Calculated properties

Compound; Symmetry; System; Theory; Remark; Result
bare Ta(110) slab; -; C atom (bonded to 3 H and C) of intact adsorbed EtSH, surface coverage 0.81 nm⁻²; r2SCAN on r2SCAN+rVV10 geometries; "at best metastable, as a reacted form is lower; a charge-transfer final state, so the main line may lie higher"; "Bader charge of C with the core hole (hole charge included) -1.11 e; Bader electrons gained by the adsorbate upon core-hole creation (overestimates the charge transfer) 0.48"
hydrogen-terminated silicon (100)-(2×1) with one hydrogen atom at each end of every dimer; -; "band of the C-C stretch of CH3 bonded to C (mixed with the N-C stretch of CH2 bonded to C and N; Si-N stretch of N bonded to two C and Si; the lower in wavenumber of 2 such; one mode per cell) at the reacting site after the step Si-H* + Hf(NEtMe)4 → Si-NEtMe* + HfH(NEtMe)3, slab model with a cell area of 1.2 nm²"; r2SCAN+rVV10; the product may have lower forms; "bond length averaged over the stretching bonds 1.521 Å; axial component of the bond's Cartesian interatomic force constant 18.2 eV/Å²; share of the assigned vibration in the band 32 %"
4H-SiC; -; beryllium–scandium complex (BeSi–ScSi), global-minimum configuration found for each charge state; DFT (r2SCAN); not checked against measurements; "relaxation volume at charge -2, Fermi level at the top of the valence band 7.8 Å3; relaxation volume of the defect with charge -2, electron chemical potential at the CBM 7.1 Å3; biaxial strain coefficient of the formation energy ((001) plane, tensile strain positive) in charge state -2, Fermi energy at the valence-band maximum -231 meV/%; lowest slope of formation energy vs. tensile strain among defect orientations, uniaxial stress along [100], charge -2, Fermi level at the valence band maximum -92 meV/%; strain coefficient of the formation energy (tension positive) for uniaxial loading along [100] with free lateral relaxation, most positive over orientations, charge -2, Fermi level at E_V -92 meV/%"
vitreous GeS2; -; reaction S-S + CH3OH → S-OCH3 + H-S of one molecule with one S-S bond, single bond picked as typical, 2.05 Å, attacked S with S/Ge neighbour counts 1/1, leaving S with S/Ge counts 1/1, angle 93° to the bond; PBE0-D3(BJ) on r2SCAN+rVV10 geometries; "the same calculation in r2SCAN+rVV10 missed its lab check on reaction energies; a learned potential made the glass"; energy of reaction from the separated gas molecule and glass, negative when energetically favored 0.83 eV
amorphous-phase Ga2O3; -; nearest metal to an H on metal at interstitial H (charge -1); LAK ΔSCF on r2SCAN geometries; "not checked against measurements; a learned potential made the glass; without the cell's charged background, about 0.2 eV higher per unit of positive charge; some sites aren't minima in HSE06; some sites include a lasting rearrangement of the glass; most sites probably have a lower form"; "mean Ga 2p core-level binding-energy shift over 33 Ga sites (relative to the Ga mean in the defect-free film) -0.39 eV; minimum Ga 2p core-level binding-energy shift over 33 Ga sites (relative to the Ga mean in the defect-free film) -0.86 eV; XPS binding-energy shift of Ga 2p from the gallium average in the defect-free film (highest value among 33 sites where the probed atom is Ga) 0.11 eV; relative Ga 2p binding energy (Ga mean in the defect-free film set to zero), mean across the 18 sites with 3 O + 1 H coordination -0.32 eV; relative Ga 2p binding energy (Ga mean in the defect-free film set to zero), mean across the 12 sites with 4 O + 1 H coordination -0.47 eV; relative Ga 2p binding energy (Ga mean in the defect-free film set to zero), mean across the 3 sites with 5 O + 1 H coordination -0.49 eV"
substitutional potassium on an ruthenium site in a-Ru50Zr50; -; averaged over the different sites; DFT (r2SCAN); "not checked against measurements; a learned potential made the glass; some hops differ from the host atom's; sites were chosen for an easy hop of the host's atom"; solute–vacancy binding energy for an adjacent Ru vacancy (positive = attraction) 1.07 eV
nitrogen-doped 2H-WS2 (P63/mmc) at a doping level of 3.7×10²⁰ atoms/cm³ (1% S-site substitution); -; layered bulk crystal, periodically repeated neutral dopants, lattice parameters fixed at the undoped r2SCAN+rVV10 values; r2SCAN+rVV10; not checked against measurements; "average linear lattice strain if the cell were allowed to relax -0.121 %; c-axis lattice strain upon cell relaxation -0.283 %; fractional change in lattice spacing normal to c if the supercell were relaxed -0.041 %; Δa/a per unit doping concentration -3.30 Å3; theoretical energy gap change attributable purely to doping-induced lattice strain -0.014 eV"
AlN; -; gallium–hafnium complex (GaAl–HfAl), charge 0, spin 1/2, about C1 symmetry, nucleus: Al with 4 N at 1.87 to 1.90 Å, 5.33 Å from the atom with the most spin; DD-PBE0 on HSE06 geometries; -; "²⁷Al nuclear quadrupole coupling constant (NQCC) 2.28 MHz; net unpaired spin inside the atomic Voronoi polyhedron 0.008 electrons"
the aqueous cleavage of the Ta-O bond of TaO(OH)2-OTaO(OH)2 (a cluster model of Ta2O5) by acid hydrolysis with H3O⁺; -; 2 further explicit waters, etchant at 1 mol/L, hydrolysis; LC-ωPBE-D3(BJ)/SMD//B3LYP-D4; "this method missed its lab check; no saddle was found, so a constrained structure stands in for it; includes the metal's uptake of water; the metal may hold too few waters; forms with a further bridge, which can be much lower, were left out"; Gibbs free energy of activation for Ta–O bond cleavage at 25 °C relative to the separated reactants -30.2 kJ mol⁻¹
ZnSe; -; aluminum–indium complex (AlZn–InZn), q = 0, point group Cs; RPBE at r2SCAN's lattice; -; average Al–Se bond length (3 bonds of the defect Al, 64-site supercell, single k-point) 2.447 Å
amorphous Ga-Zn oxide (Ga:Zn = 1:2); -; "Zn atom (bonded to 5 O; 3.90 Å from the defect) at an O vacancy holding one H (charge +1; as H on metal; the missing O was bonded to 1 Ga and 3 Zn; nearest metals Ga at 1.7 Å, Zn at 2.2 Å, Zn at 2.3 Å, Zn at 2.6 Å and Zn at 3.4 Å)"; LAK on r2SCAN geometries; "such values missed their lab check; a learned potential made the glass"; ⁶⁷Zn quadrupole coupling C_Q (eQV_zz/h) -23.9 MHz
monoclinic ZrO2; P21/c; Ru on Zr's site, charge 0, spin 1, about C1 symmetry, nucleus: Zr with 7 O at 2.06 to 2.30 Å, 3.34 Å from the atom with the most spin; r2SCAN on HSE06 geometries; -; net unpaired spin inside the atomic Voronoi polyhedron 0.002 electrons